compound, case, method, shortest adsorbate–surface Cl–Cu distance [Å]
"atomic Cl adsorbed on Cu(100), with half a layer of Cl in fourfold hollows (c(2×2))", coverage of 0.99 nm⁻², rev-vdW-DF2, 2.38